DFT results

Formula  Space group  System  Theory  Remark  Result
a-SiO$_2$ terminated by OH at an areal density of 4.1 nm⁻²  -  band of the Si-O stretch of OH bonded to Si (mixed with the motion of the slab's own bonds; one mode per cell) at the reacting site before the step O-H* + O-SiCl3* → (O)2SiCl2* + HCl (earlier: SiCl4 binds at O-H and loses Cl as HCl), supercell cross-section 1.5 nm²  GGA-PBEsol  not checked against measurements; one small patch, and a learned potential made the glass  per-cell infrared absorption intensity for light polarized normal to the surface 8.8 km/mol
the reaction Cu(CH3N(CH3)CH2C(CH3)O)(dmap)* → Cu(dmap)* + CH3N(CH3)CH2C(CH3)O* on Cu(111)  -  dmap: 1-dimethylamino-2-propoxide  harmonic transition-state theory on optB88-vdW//rev-vdW-DF2  the same calculation in rev-vdW-DF2 missed its lab check on barriers; no saddle was found on the path  log10(k$_f$/s⁻¹) at 200 °C 11.2; log10(k$_f$/s⁻¹) at 300 °C 11.6; log10(k$_f$/s⁻¹) at 400 °C 11.9; log10 of the backward rate constant in site⁻¹ s⁻¹ at 300 °C and unit coverages 13.1
bare β-Si3N4(0001)  -  surface N atom (bonded to N and Si; 0.6 Å above the adsorbate-free surface's top heavy atom) beside reacted O3 (split into O (on Si) and O2 (on N and Si)), coverage 0.67 per nm²  r²SCAN on r²SCAN+rVV10 geometries  the surface is metastable, as it has a lower form; other products may be lower  ground-state q$_{Bader}$(N) -0.65 e
Au  -  -  r²SCAN + Boltzmann transport  -  electron mean free path at 295 K, ρλ/ρ$_{ph}$ 30.3 nm; current-weighted mean electron scattering length λ$_{mfp}$ at 295 K 31.3 nm
bare Ru(0001)  -  reaction Ru(C6H6)(chd) → C12H13Ru* + H* (by C-H scission; Ru(C6H6)(chd) = (benzene)(1,3-cyclohexadiene)ruthenium) at a full inhibitor layer of aniline (bound by aniline → C6H6N* + ½ H2; 1.9 per nm²), 1.57 nm² cell  optB88-vdW//r²SCAN+rVV10  not checked against measurements; a spectator ligand has slipped on or left its metal  reaction energy to the adsorbed products, relative to the separated reactants -0.22 eV
sapphire (Al$_2$O$_3$)  -  P at the O position, spin-polarized, total moment 0 μB at charge state +1 and 1 μB at charge state 0  DD-r²SCAN  a lower electronic state was found; one vibration describes it poorly; such values missed their lab check  Huang–Rhys factor S for relaxation in charge state +1 from the geometry of charge state 0 30; effective harmonic phonon energy of the q = +1 potential energy curve in the +1/0 configuration coordinate diagram 64 meV; Huang–Rhys factor S for relaxation in charge state 0 from the geometry of charge state +1 67; effective harmonic phonon energy of the q = 0 potential energy curve in the +1/0 configuration coordinate diagram 48 meV; spectral width of the emission at T = 0 K (e⁻ capture, initial q = +1) 0.84 eV; emission bandwidth at 0 K for hole capture by a center of charge 0 0.56 eV
bixbyite In2O3  Ia-3  Ag on In's site, charge 0, on the In site with 6 O at 2.13 to 2.23 Å, atom: In with 6 O at 2.06 to 2.25 Å, 3.9 Å from the defect  r²SCAN ΔSCF  such values missed their lab check, which had only other elements  ΔE$_B$(In 3d) relative to the same site in the perfect lattice -0.20 eV; In 3d core-level binding energy shift relative to the average over In sites in the perfect crystal -0.18 eV; In 3d initial-state CLS vs. the equivalent site in defect-free bulk -0.19 eV; final-state contribution to the In 3d core-level shift relative to the same site in the perfect crystal -0.01 eV
CaSi  Cmcm  migration of a lattice Si atom into a neighboring V_Si site, 3.9 Å hop along (0, 0, -1) in fractional coordinates  RPBE + a wind-force scattering model  the same calculation in r2SCAN missed its lab check  K (= Z*$_w$·ρ, j ∥ jump direction, negative along the electron flow) -364 μΩ cm
amorphous In-Ga-Zn-O (In:Ga:Zn = 2:1:1)  -  O vacancy (charge +1; the missing O was bonded to 3 In and 1 Zn; nearest metals In at 1.4 Å, In at 2.5 Å, In at 2.6 Å, Zn at 2.6 Å and Zn at 3.6 Å)  LAK on r²SCAN geometries  not checked against measurements; a learned potential made the glass; it may ionize in a larger cell; this form is never the stable one in HSE06  standard deviation σ of the entire In, Ga and H hyperfine pattern in ESR 419.1 mT; standard deviation of the full EPR spectrum due to In, Ga and H hyperfine splittings excluding the largest-contributing nucleus 55.0 mT; participation ratio (PR) of the spin density as a fraction of a roughly 170-atom cell 0.063
atomic N on the ferromagnetic Co(0001) surface  -  nitrogen coverage of 2.1 nm⁻², most stable position  BEEF-vdW on rescaled rev-vdW-DF2 geometries  the same calculation in rev-vdW-DF2 missed its lab check on pure metals  E$_{ads}$(N) vs. NH$_3$(g) − 3/2 H$_2$(g) (exothermic if < 0) 0.62 eV
gaseous TaI4  -  name: tantalum tetraiodide  ωB97X-D3(BJ)  -  stockholder (Hirshfeld) charge on Ta 0.28 e; q$_{Hirshfeld}$ per I atom -0.07 e; spin population (Hirshfeld) of the tantalum atom 0.76; Hirshfeld spin density on each iodine atom 0.06
amorphous In-Ga-Zn-O (In:Ga:Zn = 1:3:2)  -  Zn atom (bonded to 4 O; 3.59 Å from the defect) at an O vacancy holding one H (charge -1; as H on metal; the missing O was bonded to 1 In, 1 Ga and 2 Zn; nearest metals Ga at 1.5 Å, Zn at 1.9 Å, Zn at 2.6 Å, In at 2.7 Å and Ga at 3.6 Å)  HSE06 on r²SCAN geometries  such values missed their lab check; a learned potential made the glass; it may ionize in a larger cell; metals trap two of the electrons, and in HSE06 such forms are almost never as stable as charge +1  ⁶⁷Zn quadrupolar coupling constant C_Q 23.1 MHz